Calculated properties

Q: What does r²SCAN+rVV10 give for the reaction Ge-S + H2S → Ge-SH + H-S of one molecule with one Ge-S bond in GeS<sub>2</sub> (amorphous) (at one 2.26 Å bond picked as typical, with the attacked Ge bonded to 4 S, and the leaving S to 2 Ge at an angle of 82° to the bond, in the product) (remark: a learned potential made the glass)?
A: The d(Ge–S) between the attacked and leaving atoms is 4.05 Å, the d(Ge–S) between the attacked atom and the S from the molecule is 2.21 Å, the distance between the S of the molecule and the transferred H is 4.38 Å and the distance between the leaving S and the transferred H is 1.35 Å.